Computed values

crystal, space group, system, functional, remark, result
MoCl₅_ads on molybdenum (110), -, -, detailed balance with unit sticking on optB88-vdW//rev-vdW-DF2, "the same calculation in rev-vdW-DF2 missed its lab check on binding energies; some starts fell apart, so it may be short-lived", log10 of the rate constant for desorption in s⁻¹ at 200 °C -46.8; log10 of the rate constant for desorption in s⁻¹ at 300 °C -35.5; log10 of the rate constant for desorption in s⁻¹ at 400 °C -27.6
monoclinic (P21/c) Hf0.5Zr0.5O2, -, "clamped to the polar phase's (111) plane at +2% biaxial strain, in its own lowest orientation, one quasi-random Hf16Zr16O64 cell", r2SCAN meta-GGA, not checked against measurements, "pseudocubic lattice parameter, shortest axis 4.966 Å; middle pseudocubic lattice parameter 5.132 Å; longest pseudocubic lattice parameter 5.331 Å"
"antipolar orthorhombic (Pbca) Hf₀.₅Zr₀.₅O₂ with Ca on 3.12% of cation sites, compensating vacancies on 1.56% and uncompensated vacancies on 1.56% of O sites", -, "zero stress, one Zr₁₆Hf₁₅CaO₆₂ special quasirandom structure (SQS)", r2SCAN+rVV10, -, unit-cell volume per cation site 33.48 Å3
the reaction CH3N* → CH2N* + H* on Al-terminated θ-CuAl2(001), -, -, rev-vdW-DF2, -, stretched C-H bond length in the TS geometry (bond breaking) 2.48 Å; TS imaginary mode frequency with a frozen slab (absolute value) 32 cm^-1; net atomic Bader charges summed over the adsorbate in the transition state -1.72 e; ZPE difference between transition state and initial state -0.15 eV
antipolar orthorhombic (Pbca) ZrO₂ with Sn on 6.25% of cation sites and uncompensated O vacancies on 3.12% of O sites, -, "zero stress, one Zr₃₀Sn₂O₆₂ special quasirandom structure (SQS)", HSE06 on r2SCAN+rVV10 geometries, not checked against measurements, calculated E_gap (counting any defect levels) 3.47 eV
"SiMe4 adsorbed on Si(100)-(2×1), with one Cl on each dimer atom", -, molecularly adsorbed at 0.85 per nm², ωB97M-V//r2SCAN+rVV10, not checked against measurements, Ead (negative values indicate attraction to the surface) -0.33 eV
free pair of neutral argon and molybdenum atoms, -, "state: lowest found, energy reference: free atoms", scalar-relativistic r2SCAN, not checked against measurements, pair potential V(r) at r = 3.25 Å 0.048 eV; pair potential V(r) at r = 3.5 Å 0.013 eV
monoclinic ZrO₂, P2₁/c, "Co dopant on a Zr site (CoZr), N↑ − N↓ equivalent to 4 μB at q = +1 and 5 μB at q = 0", DD-r2SCAN, the same atoms are lower as another defect; the spin is unsure; from an extrapolated curve; such values missed their lab check, "reorganization energy in charge state +1, from the optimized geometry of charge state 0 0.86 eV; Huang–Rhys factor S for relaxation in charge state +1 from the geometry of charge state 0 19"
gas-phase EI fragmentation pathway WHF₃ + e⁻ → WHF₂ + F⁺ + 2e⁻, -, -, ωB97M-V//ωB97X-D3(BJ), not checked against measurements; a ground state's spin is unsure, 0 K thermochemical threshold energy 23.03 eV
CF4 adsorbed on a free monolayer of h-BN, -, "coverage 0.74 per nm², intact", RPBE-D3//r2SCAN+rVV10, not checked against measurements, Ead (negative values indicate attraction to the surface) -0.11 eV
the reaction Rh(EtCp)* + O* → Rh(cyclo[C(CHCH3)CHCHCHCH])* + OH* on Rh(111), -, -, rev-vdW-DF2, "this method missed its lab check; the barrier may be too low, as DFT didn't follow the whole path", activation barrier with respect to the separately adsorbed reactants 1.04 eV
ZrF₄(100) in the β phase, -, "ligand transfer F* + GeCl4 → Cl* + GeFCl3, which hands Cl to a top Zr atom (originally bonded to 6 F), 1.54 nm² surface cell", rev-vdW-DF2//r2SCAN+rVV10, not checked against measurements, "adsorption energy of the reactant in the initial state, negative when bound -0.37 eV; energy change of reaction, separated reactants to products after desorption 0.39 eV; reaction energy with products still adsorbed, relative to the separated reactants 0.00 eV; desorption energy of the gaseous reaction product 0.40 eV"
gaseous Zn(tBu)⁻, -, "singlet, anion of: (tert-butyl)zinc", ωB97X-D3(BJ), -, centre-to-ligand Zn–C distance 2.244 Å
vapor-phase La(OH)₂ splitting into neutral La(OH) and OH fragments, -, -, r2SCAN-D4//ωB97X-D3(BJ), not checked against measurements, bond dissociation energy at 0 K 5.12 eV
gas-phase reaction AlMe2F → AlMe2 + F, -, -, ωB97M(2)//PBE0-D3(BJ), not checked against measurements, DH_298 (bond dissociation enthalpy) 668.8 kJ mol⁻¹
amorphous oxide with a metal composition of In:Ga:Zn = 10:1:1, -, "In atom (bonded to 5 O; 3.93 Å from the defect) at interstitial H (charge -1; as a hydroxyl; nearest metals Zn at 2.5 Å, In at 2.6 Å, In at 2.6 Å, In at 3.0 Å and In at 3.3 Å)", r2SCAN meta-GGA, "not checked against measurements; a learned potential made the glass; it may ionize in a larger cell; metals trap two of the electrons, and in HSE06 such forms are almost never as stable as charge +1; without the cell's charged background, about 0.2 eV higher per unit of positive charge; with the core hole its sign may differ", initial-state In 1s core-level binding energy shift relative to the In average in the defect-free film -0.35 eV; initial-state In 1s core-level shift (CLS) from the same atom's binding energy in the pristine structure -0.13 eV
loss of H⁺ from [Ru(C₄H₅O₆)(H₂O)₄]²⁺ to form [Ru(C₄H₄O₆)(H₂O)₄]⁺ in aqueous solution, -, "ligand, in any protonation state: L-tartrate", PBE0-D3(BJ)/SMD//B3LYP-D4 with 12 explicit outer waters, the same calculation in ωB97M-V/SMD missed its lab check; the method's mean absolute error on like measurements is 2.2 log units, −log Ka at 25 °C -2.2
gas-phase reaction Ru(PhEt)(C4H6) → Ru(PhEt) + butadiene, -, "C4H6: butadiene, PhEt: ethylbenzene", a collision-limit estimate on r2SCAN-D4//PBE0-D3(BJ), not checked against measurements, log10 of an upper bound on the high-pressure rate constant in s⁻¹ at 200 °C -18.7; log10 of an upper bound on the high-pressure rate constant in s⁻¹ at 300 °C -11.8; log10 of an upper bound on the high-pressure rate constant in s⁻¹ at 400 °C -7.0
bare Ru(0001) slab, -, "reaction [C3H8N]* + HfCl4 → Cl* + [C3H8N]HfCl3* at a full inhibitor layer of trimethylamine (bound by NMe3 → C3H8N* + ½ H2; 3.2 per nm²), in-plane cell area 1.57 nm², pressure of the gas 10 Pa", transition-state theory on r2SCAN+rVV10, "not checked against measurements; from a constrained structure, not a true saddle; the product can fall back, so it assumes a further step that takes 1 s; the top may be a constrained point on the way into the layer; with estimated vibrations", "log10 of the net rate per site in s⁻¹ at 150 °C, ignoring competing reactions 1.7; log10 of the net rate per site in s⁻¹ at 250 °C, ignoring competing reactions -0.1; log10 of the net rate per site in s⁻¹ at 350 °C, ignoring competing reactions -2.2"
fluorite-type CoSi₂, -, "vacancy-mediated As diffusion on the Si sublattice, path: the lowest for long-range travel", r2SCAN meta-GGA, a rival form or path lies close; not checked against measurements, "migration volume (positive if pressure raises the barrier) 3.0 Å3; lowest slope of migration energy vs. tensile biaxial strain in the (001) plane among hop orientations -179 meV/%; highest slope of migration energy vs. tensile biaxial strain in the (001) plane among hop orientations 45 meV/%; min. dE_m/dε over orientations (uniaxial stress ∥ [100], tensile ε > 0) -56 meV/%; largest (most positive) strain coefficient of the migration energy among orientations, under uniaxial tension along [100] 84 meV/%"
peroxo species hosting self-trapped holes (charge state +2) in amorphous In-Ga-Zn-O (cation composition 1:1:2), -, "within a few Å of an O site at EV, initial d(O–Zn) = 1.88, 1.90, 1.91 Å", HISS, "a learned potential made the glass; not checked against measurements, and a related check on crystals missed; a single hole may be bound too weakly; one site in one model; includes a lasting rearrangement of the glass", E_CBM - E(+2/+1) 2.19 eV; E(+2/+1) - E_VBM 1.18 eV
perovskite SrTiO₃ with 1 Sr replaced by Cd in a supercell of 4 formula units, -, "stress-free, space group Amm2, pseudocubic axes a ≤ b ≤ c, single domain at 0 K and fixed strain", DFT-LDA, "the same calculation in r2SCAN+rVV10 missed its lab check; functionals disagree over twofold along one direction; functionals disagree on how polar it is; the cell is polar, so this may be a frozen ferroelectric's response; omits the quantum motion that keeps real SrTiO3 non-polar", min. principal dielectric constant (static) 126; median eigenvalue of the static permittivity tensor εs 433; maximum static dielectric eigenvalue ε_max 640
"NH₂/NH-terminated β-Si₃N₄(0001) (6.0 NH₂ nm⁻², 6.0 NH nm⁻²)", -, "band of the bend of NH bonded to two Si (3 modes per cell) at the reacting site before the step N-H* + Hf(OMe)4 → N-Hf(OMe)3* + MeOH, cell area 1.5 nm²", rev-vdW-DF2, such values missed their lab check in r2SCAN+rVV10, intensity-weighted mean harmonic frequency 1190 cm^-1
"bare, unpassivated (1̄11) surface of the monoclinic polymorph of HfO₂", -, "O atom (bonded to C, and to Hf of the surface; O-C 1.17 Å, O-surface Hf 2.48 Å; one of 2 alike) of intact adsorbed Mo(CO)6, coverage 0.76 × 10¹⁴ cm⁻²", r2SCAN on r2SCAN+rVV10 geometries, -, "Bader atomic charge q(O) in the electronic ground state -1.24 e; net Bader charge of the core-ionized oxygen atom, core-hole charge included -0.76 e; screening electrons gained by the adsorbate with the core hole (Bader count, which overstates charge transfer) 0.15; spread of the O 1s initial-state shifts across like atoms (highest minus lowest) 0.11 eV"